DFT results

crystal  symmetry  theory  result
Sr₂Pd₂Sn₃  C2/m, monoclinic  r2SCAN meta-GGA  bulk resistivity times mean free path along the axis where the product is largest 24.0 ×10⁻¹⁶ Ω m²
Sr₂CuGa  P2₁/m, monoclinic  r2SCAN meta-GGA  C_abs/V of a small sphere in water (400–700 nm) 29 μm²/μm³; C_abs/V of a small sphere in water (700–1350 nm) 7.1 μm²/μm³
Ga(HF₂)F₂  C2/c, monoclinic  r²SCAN+rVV10  hole effective mass at 4° from the a axis 1.2 mₑ; hole effective mass mh* at 4° from the (001) normal 40 mₑ
Co₂Pt  C2/m, monoclinic  r2SCAN meta-GGA  magnitude of the Co spin magnetic moment with spin-orbit coupling 2.11 μ_B; magnitude of the Pt spin magnetic moment with spin-orbit coupling 0.37 μ_B; total spin moment (SOC included) 4.35 μB per formula unit
K₄NaMg₃F₁₂  Im-3m, cubic  r2SCAN meta-GGA  electric field gradient (EFG) Vzz at potassium nuclei -0.13 ×10²¹ V/m²; quadrupole asymmetry parameter for potassium 0.00; magnitude of the K quadrupole coupling constant 0.188 MHz; K NQR frequency ν_NQR (highest line) 0.094 MHz; electric field gradient (EFG) Vzz at sodium nuclei 0.00 ×10²¹ V/m²; electric field gradient (EFG) Vzz at magnesium nuclei -2.12 ×10²¹ V/m²
NbW  Cmmm, orthorhombic  r2SCAN meta-GGA  bulk resistivity times mean free path along the axis where the product is largest 6.88 ×10⁻¹⁶ Ω m²
YbGeI4  C2/m  r²SCAN+rVV10  hole DOS mass mdh 24 mₑ; VB effective density of states at 300 K 3e+21 cm⁻³; ΔE(VB1–VB2) 0.00 eV
Pd₅HgP  P4/mmm, tetragonal  r2SCAN meta-GGA  C_abs/V of a small sphere in water (400–700 nm) 17 μm²/μm³; C_abs/V of a small sphere in water (700–1350 nm) 5.0 μm²/μm³
Y₆ZnIn₅  Cmmm, orthorhombic  r2SCAN meta-GGA  nearest-neighbour Y–Zn distance 3.17 Å; nearest-neighbour Y–In distance 3.19 Å
YCo₂SnC  Cmcm, orthorhombic  r2SCAN meta-GGA  CIE L* 76; CIELAB a* 0.00; CIELAB b* 3; chroma in the CIE L*a*b* colour space 3
Ca₅Te₄Se  Immm, orthorhombic  HSE06 hybrid DFT  computed minimum direct band gap 2.56 eV; bandgap calculated with spin–orbit coupling (SOC) 2.03 eV; computed SOC-corrected minimum direct gap 2.33 eV
Tl₂Cr₂US₆  C2/m, monoclinic  r2SCAN meta-GGA  VB1–VB2 splitting in the spin channel of the VBM 0.01 eV